Calculated properties

[DFT (r2SCAN)] monoclinic intermetallic BaAu₂Al₃ (C2/m, No. 12): lattice constant a = 16.34 Å, lattice constant b = 4.345 Å, lattice constant c = 8.218 Å, density = 7.605 g/cm³, mean distance to the nearest neighbour = 2.710 Å, β of the conventional cell = 113.6 °
[MACE-MPA-0 (machine-learned potential)] triclinic intermetallic TaNb₃Mo (P1̄, No. 2): lowest optical phonon at the zone centre (negative if imaginary) = 107.5 cm⁻¹